Calculated properties

Cd₃STe₂ (P1), substitutional I on the Te site (site 1 of 4), sublattice concentration 1/8 by SG4 (remark: doubtful: it includes the strain energy of another functional's geometry) → ΔE_sub 0.34 eV
Mg5Ga2 (C2/c), Al substituting for Ga, 1 in 8 by AM05 (remark: doubtful: it includes the strain energy of another functional's geometry) → ΔE_sub 0.58 eV
chalcopyrite MgSiAs₂, substitutional Re on the Mg site, sublattice concentration 1/16 by r2SCAN+rVV10 (remark: doubtful: it includes the strain energy of another functional's geometry) → ΔE_sub 4.46 eV
VSnS₂Se₂ (P3̄m1), substitutional In on the Sn site, sublattice concentration 1/4 by rev-vdW-DF2 → ΔE_sub 0.26 eV
CaPtAl4 (P21/m), In substituting for Al (4-fold site), 1 in 16 by WC (remark: doubtful: it includes the strain energy of another functional's geometry) → ΔE_sub 0.69 eV
Zr₄N₃ (P1̄), substitutional Mo on the Zr site (5-fold site), sublattice concentration 1/16 by r2SCAN meta-GGA → ΔE_sub 3.11 eV
Ba₃PAs (Cmmm), substitutional Sn on the As site (4-fold site), sublattice concentration 1/6 by PET-OMat-S (machine-learned potential) → ΔE_sub 1.42 eV
Ba₃La₄O₉ (R3), substitutional Y on the La site (site 4 of 4), sublattice concentration 1/8 by vdW-DF3-opt2 (remark: doubtful: it includes the strain energy of another functional's geometry) → ΔE_sub -0.93 eV